Hf2 S1 Se3 in #31, free-standing 2D crystal, 2-layer-thick film by r2SCAN+D3(BJ) (remark: doubtful) -> E_vac − E_VBM 5.9 eV
Au2Cu in I4/mmm, (001) surface, 5.7 Å film by TASK -> work function 4.5 eV
Pd6InBi2 in P-62m by PBEsol (remark: without LO-TO splitting) -> ω_max(Γ) 192 cm^-1
In2 S1 Se1 in #31 by r2SCAN+D3(BJ) -> mean atomic volume 28 A^3/atom
Fe4 Hf5 Pd1 in #123, (101) slab, slab thickness = 12.1 Å by HLE17 -> work function 4.1 eV
Nb1 Rb2 Se8 Ta1 Tl4 in #111 by LDA -> mean atomic volume 29 A^3/atom
Ge7 Sn5 in #143, In_Sn defect (next to 1 Ge and 3 Sn), 1 out of 15 by LDA (remark: doubtful: it includes the strain energy of another functional's geometry) -> energy of substitution 0.2 eV
La2 P2 Pd1 Pt1 in #187, Ar_i[0] defect, 24 atoms/cell by SOGGA -> density of states within about 0.4 eV of the Fermi energy 0.350 states/eV per atom
In1 Sb1 Te4 in #12, (010) slab, slab thickness = 8.6 Å by HSE06 -> calculated energy gap 0.0 eV
Sn2 Zn1 in #140, Mg_Zn defect, 1 out of 8 by r²SCAN -> density of states within about 0.4 eV of the Fermi energy 0.419 states/eV per atom
Ga1 In1 O6 Sc2 in #146, V_Sc[0] defect (site 2 of 2), 40 atoms/cell by r²SCAN -> mean outward displacement of first-shell atoms from the defect site 0.180 Å, largest atomic shift in the host crystal 0.259 Å
Ga1 O1 Ti3 in #63, (110) slab, slab thickness = 5.9 Å by PBEsol -> work function 3.6 eV
Rh2In2Sn in P4/mbm by PBEsol -> bulk modulus B0 134 GPa
Al1 K1 Se1 Te1 in #24 by AM05 (remark: doubtful: it includes the strain energy of another functional's geometry) -> formation energy per atom -0.9 eV per atom
MgMnIn4Se8 in R3m by HSE06 -> net spin moment 0.4 μB per atom
Ti3PtC2 in P63/mmc, B substituting for C, 1 in 16 by r²SCAN -> energy of substitution 1.3 eV
Nb1 S2 Se2 W1 in #156 by r²SCAN -> density of states within about 0.4 eV of the Fermi energy 0.365 states/eV per atom
F3 Sn1 in #225, Si_Sn defect (site 2 of 2), 1 out of 8 by PET-OMat-S (machine-learned potential) (remark: doubtful: the cell's symmetry or starting geometry may have kept it from a lower structure) -> energy of substitution 1.3 eV
trimanganese dinitride in #123 by r²SCAN -> unit cell dimension a 2.955 Å, unit-cell edge length c 12.07 Å
BeS in P-3m1 by LDA -> CBM effective mass 0.51 m_e
Al2 As4 Ga3 P1 in #8 by PET-MAD-S 1.6 (machine-learned potential) -> formation energy per atom -0.5 eV per atom
NaCN4H3O in Pmma, sheet, 1 layer by GW (G0W0 from r2SCAN) (remark: doubtful) -> calculated energy gap 8.6 eV
CuInSnTe4 in I-4 by revTPSS (remark: doubtful: it includes the strain energy of another functional's geometry) -> formation energy per atom -0.2 eV per atom
Co1 Cu2 Sc3 in #123, (110) slab, slab thickness = 8.9 Å by HSE06 (remark: doubtful: it includes the strain energy of another functional's geometry) -> surface energy σ 1.5 J/m2